DFT results

Task: estimate the PBEsol at r2SCAN's lattice result for a nearest-neighbor Al_In–N_O pair in bixbyite indium oxide (defect charge 0, C1 point symmetry).
Answer: N-Al bond distance at the defect site 2.004 Å and mean separation of the defect's aluminum atom from 5 neighbouring oxygen atoms 1.992 Å